First-principles data

Crystal & Space group & Method & D(E) averaged from about 0.2 eV below to about 0.2 eV above E_F [states/eV per atom] \\
\hline
tetragonal YScPt & P4/nmm & rMS-RPBEl & 1.700 \\